Simulation summary

crystal; system; theory; remark; shortest bond from adsorbate W to surface Ru [Å]
W(CO)6 adsorbed on Ru(0001), with a quarter layer of O in hcp hollows (2×2); coverage 0.99 per nm², intact; rev-vdW-DF2; at best metastable, as a reacted form is lower in r2SCAN+rVV10; 2.83